Relaxed structures from a DFT study of the aqueous cleavage of the Si-Si bond of SiF3-SiH2OH (a cluster model of silicon) by water; 3 further explicit waters

They can include metastable forms and fragments. Learned potentials proposed many of the starting structures.

The reactants' complex (3 F, 11 H, 5 O and 2 Si atoms, singlet), relaxed in B3LYP-D4 in a continuum of water:
21
pbc="F F F"
O -0.42 1.499 -0.554
Si -0.153 0.78 -2.018
Si -0.029 -1.54 -1.723
F -0.159 -2.1 -0.222
F -1.356 -2.193 -2.398
F 1.123 -2.365 -2.482
O -2.421 0.241 0.973
O 2.126 -0.692 -0.569
O -0.563 -0.306 2.921
O 1.285 0.972 1.435
H -3.139 0.837 1.237
H 1.082 1.251 -2.686
H -1.336 1.094 -2.851
H 0.256 1.402 0.174
H -1.828 0.786 0.411
H 0.682 0.502 2.074
H 2 -0.1 0.209
H -1.303 -0.176 2.278
H -0.422 -1.265 2.957
H 1.755 1.653 1.938
H 2.82 -0.278 -1.102

The products' complex (3 F, 11 H, 5 O and 2 Si atoms, singlet), relaxed in B3LYP-D4 in a continuum of water:
21
pbc="F F F"
O -1.344 -0.63 -1.185
Si -1.07 -1.181 -2.725
Si 1.309 -1.039 1.491
F 1.662 -0.309 0.018
F 2.76 -1.799 1.475
F 0.964 -1.754 2.999
O -0.011 -1.792 0.785
O -1.453 1.958 -0.457
O 1.209 0.498 2.183
O 0.532 2.569 0.903
H -1.52 2.493 -1.263
H -1.884 -0.328 -3.62
H 0.365 -1.068 -3.088
H -1.486 -2.6 -2.857
H -0.855 -1.082 -0.439
H -1.415 1.01 -0.76
H -0.304 2.307 0.287
H -0.54 -2.34 1.383
H 0.978 0.522 3.124
H 1.265 2.841 0.322
H 0.838 1.727 1.425

An intermediate (3 F, 11 H, 5 O and 2 Si atoms, singlet), relaxed in B3LYP-D4 in a continuum of water:
21
pbc="F F F"
O 0.563 -2.056 0.551
Si -0.927 -2.1 -0.243
Si -1.317 -0.138 -1.464
F -3.017 -0.315 -1.261
F 0.399 0.041 -1.722
F -1.525 -0.107 -3.096
O 2.396 1.581 -0.723
O -1.328 1.373 -0.704
O 0.698 -0.113 2.506
O 0.534 1.945 1.009
H -0.056 -0.228 3.106
H -0.99 -3.317 -1.101
H -1.891 -2.282 0.87
H 1.34 -1.856 0.004
H 1.822 0.955 -1.216
H 3.152 1.055 -0.417
H -2.207 1.66 -0.41
H 0.655 -0.872 1.874
H 0.573 1.136 1.654
H -0.239 1.766 0.37
H 1.365 1.869 0.413

An intermediate (3 F, 11 H, 5 O and 2 Si atoms, singlet), relaxed in B3LYP-D4 in a continuum of water:
21
pbc="F F F"
O 1.256 1.157 0.471
Si 1.226 -0.155 1.502
Si -0.74 -1.431 1.411
F -2.079 -0.978 2.226
F -0.916 -2.734 0.444
F -0.197 -2.387 2.693
O -1.496 -0.464 -0.072
O -1.283 2.2 0.279
O 1.786 0.628 -2.19
O -0.454 -0.881 -2.404
H 0.426 1.685 0.408
H 1.426 0.29 2.908
H 2.382 -0.999 1.111
H 2.635 0.164 -2.261
H -1.509 2.78 -0.466
H -0.229 -1.816 -2.528
H -1.695 2.606 1.059
H -1.556 0.523 0.03
H 1.694 0.853 -1.235
H -1.09 -0.646 -0.992
H 0.414 -0.396 -2.394

The products' complex (3 F, 11 H, 5 O and 2 Si atoms, singlet), relaxed in B3LYP-D4 in a continuum of water:
21
pbc="F F F"
O 1.81 1.458 -0.887
Si 1.847 2.516 0.413
Si -0.039 -1.907 -1.015
F 0.108 -2.882 -2.316
F -1.707 -1.963 -1.153
F 1.634 -1.728 -0.967
O -0.131 -2.512 0.531
O -2.055 0.921 -0.075
O -0.163 -0.191 -1.238
O -1.903 -0.828 1.98
H 2.631 1.242 -1.358
H 2.368 3.833 -0.022
H 2.697 1.972 1.497
H 0.657 0.393 -1.137
H 0.719 -2.611 0.986
H 0.437 2.615 0.844
H -1.761 1.798 0.221
H -1.324 -1.509 1.571
H -1.002 0.317 -0.81
H -2.094 0.358 0.747
H -2.73 -1.292 2.185

An intermediate (3 F, 11 H, 5 O and 2 Si atoms, singlet), relaxed in B3LYP-D4 in a continuum of water:
21
pbc="F F F"
O 0.403 -1.043 0.402
Si -1.38 -1.504 0.638
Si -0.081 1.551 -2.317
F -0.595 0.076 -2.613
F 1.403 1.388 -1.768
F 0.048 2.268 -3.729
O -1.711 1.742 1.005
O -1.034 2.405 -1.39
O 0.995 1.238 1.53
O 2.282 -2.842 0.542
H 0.11 1.659 1.481
H -1.436 -2.413 -0.577
H -1.141 -2.612 1.654
H 1.134 -1.74 0.46
H -1.906 0.757 0.972
H -2.491 2.167 1.396
H -1.326 2.159 -0.447
H 0.708 -0.18 0.834
H 1.568 1.784 0.968
H 2.105 -3.497 1.237
H 2.344 -3.36 -0.277
